compound & space group & method & remark & formation enthalpy [eV atom⁻¹] \\
\hline
CuIn$_{4}$P$_{4}$Se & R3m & WC & doubtful: it includes the strain energy of another functional's geometry & -0.13 \\
Nb2Cr3Mo & R-3m & PBEsol & - & 0.03 \\